Computed values

formula & space group & theory & net spin moment [μB/atom] \\
\hline
orthorhombic BaZn2O3 & Cmcm & r²SCAN & 0.0 \\
monoclinic Ag4In3(AsSe6O24)(SeO4)2 & C2/m & r²SCANh & 0.0 \\
orthorhombic CaPb15Zr16O48 & Imm2 & HSE & 0.0 \\
orthorhombic TlBi11In20Se48 & F222 & HSEsol & 0.0 \\
hexagonal WCo & P63/mmc & GGA-PBEsol & 0.0 \\
CsGeSe3 & P-1 & r²SCAN+rVV10 & 0.0 \\
tetragonal NbPd4Pt4 & I4/mmm & MS2 & 0.0 \\
tetragonal CdInGaTe4 & I-4 & r²SCAN & 0.0 \\
rhombohedral As2Te2S & R-3m & optB86b-vdW & 0.0 \\
A15 Cr3Ge & - & GGA-PBEsol & 0.0 \\
monoclinic IrV3O9 & C2/c & r²SCAN+U & 0.0 \\
trigonal Sn2Sb2Se5 & P-3m1 & HSE06+D3 & 0.0 \\